Formula, Space group, System, Theory, Result
Be₈TiSi₇As₄P₁₂, P1, -, HSE06, volume 17.3 Å³/atom
ordered BeCdSn₂As₀.₁₂₅P₃.₈₇₅, P1, (011) face, r²SCAN, surface energy 0.80 J/m2
AsSe₂, C2, -, vdW-DF-cx, volume 24.1 Å³/atom
Zn₃K₂S₄, Ibam, -, "the study of doping limits (r2SCAN+rVV10, against HSE06's band edges)", n-type doping limit below the conduction-band bottom 0.91 eV; p-type doping limit above the valence-band top 0.51 eV
GaHg₂AgSe₄, I4̄2m, -, HSE06, volume 27.2 Å³/atom
NiDyGe₂, Cmcm, "(110) face, non-spin-polarized", r²SCAN, surface energy 1.20 J/m2
Fe₂Y₃Ge₇, Cmmm, -, r²SCAN, bulk modulus 90 GPa
CrZr₄₈Si₁₅, P1, -, LDA, calculated band gap 0.00 eV
AgInW2O8, P2/c, -, r2SCAN+rVV10, net moment 0.00 μB/atom
InY₃O₆, Ia3̄, (111) face, band alignment in G0W0 (on r2SCAN's bands), ionisation energy by G0W0 at the most stable face 7.60 eV; electron affinity by G0W0 3.07 eV
Nb₅Ba₅O₁₇, Immm, -, GGA-PBEsol, net moment 0.00 μB/atom
ordered In₀.₂₅Ga₁.₇₅O₃, P1̄, Hg incorporated on the In sublattice, "the study of a defect (r2SCAN, against HSE06's band edges, with one trapped carrier's self-interaction removed)", "defect's formation energy in mid-gap, under the growth that favours it 2.33 eV"
GaNiV, P6₃/mmc, -, r²SCAN, net moment 0.00 μB/atom
Sn₃NaSe₄, I4/mmm, (105) face, r2SCAN+rVV10, surface energy 0.37 J/m2
ordered AgIn₀.₅Ga₀.₅Te₂, I4̄, (101) face, r2SCAN+rVV10, surface energy 0.42 J/m2
RuAg₁₈N₆Se₅O₁₈, P3, -, HSE06, calculated band gap 1.68 eV